At the rSCAN level, YAlN2 (P3m1) shows a calculated energy gap of 2.3 eV.
At the DFT (r2SCAN) level, Zr2CO (R3m) (remark: doubtful: two programs disagree under PBEsol) shows an enthalpy of formation of -1.9 eV/atom.
According to AM05, VRuGa (I4mm) has an ab-plane ρ × λ of 14.23 10⁻¹⁶ Ω m² and a ρλ along the c-axis of 20.74 10⁻¹⁶ Ω m².
At the rVV10 level, tin(IV) fluoride (SnF4) (I-43m) (at 6 GPa) (remark: without LO-TO splitting) shows a maximum zone-center phonon frequency (no LO-TO splitting) of 581 cm⁻¹.
At the r2SCAN+rVV10 level, Sn2Cd3SeTe4 (R-3m) shows a wavenumber of the lowest-lying optical phonon at the Brillouin zone centre (negative if imaginary) of 31.74 cm⁻¹.
According to DFT (r2SCAN), LaScNi2Ga2 (P-3m1) has an enthalpy of formation of -0.6 eV/atom.
According to HSE12, KRhSe2 (R3m) (+1.5% biaxial strain in the (0001) plane) has a calculated energy gap of 2.0 eV.
At the DFT (LDA) level, YMoSi (P4/nmm) shows an electronic density of states near the Fermi level (within about 0.2 eV) of 0.844 states/eV per atom and a largest local spin magnetic moment μ_spin of 0.000 μB.
According to DFT (LDA), SrMgZnN2 (I4mm) has a V/N of 15 A^3/atom.
According to MACE-MPA-0 (machine-learned potential), chalcopyrite-type zinc germanium phosphide (+3.6% biaxial strain in the (001) plane) has an E_strain of 14.28 meV atom⁻¹ and a direction-averaged in-plane stress σip (positive for tension) of 3.045 GPa.
At the MS1 level, BeMgZn2S4 (P-42m) (-1.5% biaxial strain in the (100) plane) shows a calculated energy gap of 3.6 eV.
At the DFT (r2SCAN) level, NbRh2Zn (Fmmm) shows an a-axis lattice constant of 5.769 Å, a b of 5.771 Å, a lattice parameter c of 6.996 Å, a density of 10.38 g cm⁻³, a mean nearest-neighbor separation of 2.687 Å and an average distance between Zn and its 12 nearest neighbours of 2.753 Å.